Computed values

a shorted capacitor of wurtzite Ga0.67Sc0.33N (0001) between B-ended TiB2(0001) electrodes, 8 cation planes thick, ordered alloy with zigzag chains of the rarer cation, AlB2-type TiB2 strained to fit the film, single domain, at the interface that the polarization points away from by r²SCAN+rVV10 (remark: not checked against measurements; the electrode is strained by up to 5.3%; an electrode reconstructed; an interface reacted) => N(film)–B(electrode) contacts per unit interface area 17.6 per nm², minimum d(N–B) across the interface (film N, electrode B) 1.44 Å, average length of interfacial contacts between N atoms of the film and B atoms of the electrode 1.57 Å, N(film)–Ti(electrode) contacts per unit interface area 10.6 per nm², minimum d(N–Ti) across the interface (film N, electrode Ti) 2.22 Å, average length of interfacial contacts between N atoms of the film and Ti atoms of the electrode 2.24 Å